| compound | symmetry | system | theory | remark | result |
|---|---|---|---|---|---|
| monoclinic zirconium dioxide | - | pair made of carbon substituting for oxygen and tantalum substituting for zirconium, charge 0, spin 1/2, on the O site with 4 Zr at a mean 2.21 Å, about C1 symmetry, nucleus: O with 3 Zr at 2.15 to 2.28 Å and 1 Ta at 2.21 Å, 2.54 Å from the atom with the most spin | r²SCAN on HSE06 geometries | this charge is never the stable one; in a test radical the isotropic part was over 25% off the all-electron value | Fermi contact hyperfine coupling a_iso of ¹⁷O -24.9 MHz; ¹⁷O dipolar hyperfine coupling T (A∥ = a_iso + 2T) -9.49 MHz |
| baddeleyite-type hafnia | - | pair made of niobium substituting for hafnium and the fluorine interstitial, charge -2, spin 1, about C1 symmetry, nucleus: O with 2 Hf at 2.00 to 2.01 Å and 1 Nb at 2.09 Å, 2.09 Å from the atom with the most spin | HSE06 hybrid DFT | - | Fermi contact hyperfine coupling a_iso of ¹⁷O 3.35 MHz; ¹⁷O dipolar hyperfine coupling T (A∥ = a_iso + 2T) 1.39 MHz; Voronoi atomic spin population ρ 0.066 electrons; atomic s spin population ρs (PAW sphere) -0.001 electrons; p-projected spin magnetization within the atom's PAW sphere 0.009 electrons |
| alpha-quartz SiO2 | P3221 | N on O's site next to interstitial Li, charge -1, spin 1/2, about C1 symmetry, nucleus: O with 2 Si at 1.61 to 1.63 Å, 3.29 Å from the atom with the most spin | r²SCAN on HSE06 geometries | this charge is never the stable one; in a test radical the isotropic part was over 25% off the all-electron value | Fermi contact hyperfine coupling a_iso of ¹⁷O -18.6 MHz; ¹⁷O dipolar hyperfine coupling T (A∥ = a_iso + 2T) -2.41 MHz |
| beta-gallium(III) oxide | - | pair made of calcium substituting for gallium and iron substituting for gallium, charge +1, spin 3/2, on the Ga site with 6 O at a mean 2.00 Å and the Ga site with 6 O at a mean 2.00 Å, about C1 symmetry, nucleus: O with 1 Fe at 1.91 Å and 3 Ga at 1.91 to 2.25 Å, 1.91 Å from the atom with the most spin | HSE06 hybrid DFT | the ground state is unsure | Fermi contact hyperfine coupling a_iso of ¹⁷O -1.81 MHz; ¹⁷O dipolar hyperfine coupling T (A∥ = a_iso + 2T) 5.74 MHz; oxygen-17 quadrupole coupling constant (QCC) -5.94 MHz; asymmetry parameter of the electric-field-gradient (EFG) tensor 0.61; Voronoi atomic spin population ρ -0.085 electrons; p-projected spin magnetization within the atom's PAW sphere -0.079 electrons |
| alpha-Al2O3 | R-3c | N on O's site next to Zn on Al's site, charge +1, spin 1/2, about C1 symmetry, nucleus: O with 1 N at 1.42 Å, 1 Zn at 1.97 Å and 2 Al at 1.99 to 2.16 Å, 1.42 Å from the atom with the most spin | PBEsol on HSE06 geometries | this charge is never the stable one | Fermi contact hyperfine coupling a_iso of ¹⁷O -7.11 MHz; ¹⁷O dipolar hyperfine coupling T (A∥ = a_iso + 2T) -23.7 MHz; oxygen-17 quadrupole coupling constant (QCC) -11.5 MHz; Voronoi atomic spin population ρ 0.126 electrons |
| ordered Hf₀.₅Zr₀.₅O₂ | Pc, No. 7 | sulfur substituting for oxygen, polar orthorhombic phase, Hf and Zr in alternate (001) planes, charge +3, spin 1/2, on the O site with 2 Hf and 1 Zr at a mean 2.11 Å, about C1 symmetry, nucleus: O with 2 Hf at 2.01 to 2.14 Å and 2 Zr at 2.23 to 2.33 Å, 4.15 Å from the atom with the most spin | PBEsol on HSE06 geometries | this charge is never the stable one | Fermi contact hyperfine coupling a_iso of ¹⁷O -3.60 MHz; ¹⁷O dipolar hyperfine coupling T (A∥ = a_iso + 2T) -3.62 MHz; oxygen-17 quadrupole coupling constant (QCC) -1.42 MHz; Voronoi atomic spin population ρ 0.022 electrons |
| tetragonal STO | - | silver substituting for titanium, charge 0, spin 1/2, about C1 symmetry, nucleus: O with 1 Ti at 1.96 Å, 1 Ag at 1.99 Å and 3 Sr at 2.62 to 2.82 Å, 1.99 Å from the atom with the most spin | DD-PBE0 on HSE06 geometries | this charge is never the stable one; some of the distortion may be the host's own | Fermi contact hyperfine coupling a_iso of ¹⁷O -14.5 MHz; ¹⁷O dipolar hyperfine coupling T (A∥ = a_iso + 2T) -6.00 MHz; oxygen-17 quadrupole coupling constant (QCC) -7.76 MHz; Voronoi atomic spin population ρ 0.032 electrons |
| zircon-type hafnium orthosilicate | - | pair made of phosphorus substituting for silicon and a silicon-site vacancy, charge 0, spin 1/2, about C1 symmetry, nucleus: O with 2 Hf at 1.94 to 1.97 Å, 2.5 Å from the atom with the most spin | PBEsol on HSE06 geometries | - | Fermi contact hyperfine coupling a_iso of ¹⁷O -20.0 MHz; ¹⁷O dipolar hyperfine coupling T (A∥ = a_iso + 2T) -7.71 MHz; Voronoi atomic spin population ρ 0.049 electrons |
| bixbyite In2O3 | Ia-3 | Rh on In's site, charge +2, spin 1, on the In site with 6 O at a mean 2.18 Å, about Ci symmetry, nucleus: O with 4 In at 2.10 to 2.29 Å, 3.99 Å from the atom with the most spin, mean of 2 alike | PBEsol on HSE06 geometries | - | Fermi contact hyperfine coupling a_iso of ¹⁷O -3.10 MHz; ¹⁷O dipolar hyperfine coupling T (A∥ = a_iso + 2T) -1.94 MHz; oxygen-17 quadrupole coupling constant (QCC) -1.62 MHz; Voronoi atomic spin population ρ 0.047 electrons |
| B1 magnesia | - | pair made of titanium substituting for magnesium and the hydrogen interstitial, charge -1, spin 1, about C3v symmetry, nucleus: O with 6 Mg at 2.07 to 2.13 Å, 4.72 Å from the atom with the most spin, mean of 6 alike | r²SCAN on HSE06 geometries | in a test radical the isotropic part was over 25% off the all-electron value | Fermi contact hyperfine coupling a_iso of ¹⁷O -0.39 MHz; ¹⁷O dipolar hyperfine coupling T (A∥ = a_iso + 2T) -0.12 MHz |
| rutile GeO2 | P42/mnm | Ga on Ge's site next to Si on Ge's site, charge +1, spin 1, about Cs symmetry, nucleus: O with 1 Si at 1.83 Å and 2 Ge at 1.92 Å, 4.86 Å from the atom with the most spin, mean of 2 alike | HSE06 hybrid DFT | - | Fermi contact hyperfine coupling a_iso of ¹⁷O -5.19 MHz; ¹⁷O dipolar hyperfine coupling T (A∥ = a_iso + 2T) -5.23 MHz; oxygen-17 quadrupole coupling constant (QCC) 7.22 MHz; asymmetry parameter of the electric-field-gradient (EFG) tensor 0.17; Voronoi atomic spin population ρ 0.057 electrons; atomic s spin population ρs (PAW sphere) 0.002 electrons |